DFT results

According to PET-OMAD-S+D3(BJ) (machine-learned potential), ordered Sn0.5Si0.5C (space group P3m1) (P3m1 order with 38% unlike pairs) has a K0 of 171 GPa.
According to PW91, PbTaCSn (space group P3m1) has an average volume per atom of 22.3 Å³/atom.
At the DFT-PBEsol level, MgSiN2 (space group R-3m) shows a total energy with respect to the Pna21 structure of 214.4 meV/atom.
According to DFT (LDA), YScAlN3 (space group I4mm) has a ΔHf of -1.83 eV/atom.